Simulation summary

Calculations on Se substituting for Hg in stannite Cu2HgGeS4 (space group I-42m) (1 in 4) with CAM-B3LYP yield a calculated maximum bandgap in the neighbourhood of the Fermi energy of 3.880 eV and a calculated ε(lowest unoccupied) − ε(highest occupied) of 3.880 eV. In experiments on undoped Cu2HgGeS4 (high-temperature orthorhombic, Pmn21), the band gap is 1.6 eV. With TASK, we obtain for substitutional Cu on the Al site in α-aluminum oxide (space group R3̄c) (1 in 16) a calculated maximum bandgap in the neighbourhood of the Fermi energy of 6.711 eV and a calculated ε(lowest unoccupied) − ε(highest occupied) of 1.517 eV. When undoped Al2O3 (α, R-3c) is measured, the band gap is 8.8 eV (direct).